- SrAlO(BO3) in No. 56: r2SCAN static dielectric constant ε0 7.8
- Ba4Zn3F14 in No. 189: r2SCAN static dielectric constant ε0 10.9
- SnS2O6F2 in No. 14: r²SCAN and r²SCAN+rVV10 static dielectric constant ε0 11.3
- Ag3SiF7 in No. 8: r2SCAN static dielectric constant ε0 9.8
- Fe3O4 in No. 63: r²SCAN+U and HSE06 static dielectric constant ε0 43.4; vs measured: Fe3O4 (magnetite, Fd-3m): static permittivity = 20 (298 K)
- Na2Se2 in P63/mmc: r²SCAN and r²SCAN+rVV10 static dielectric constant ε0 8.0
- γ-Fe2WO6: r²SCAN+U and HSE06 static dielectric constant ε0 40.2
- Na4SnO4 in No. 2: r2SCAN static dielectric constant ε0 6.6
- Ba6Ti5OS15 in C2221: r2SCAN static dielectric constant ε0 45.4
- BaLa2O4 in No. 63: r2SCAN static dielectric constant ε0 27.8
- Ba2GdMoO6 in No. 12: r²SCAN+U and HSE06 static dielectric constant ε0 38.4
- Zn2In2S5 in No. 186: r²SCAN and r²SCAN+rVV10 static dielectric constant ε0 12.4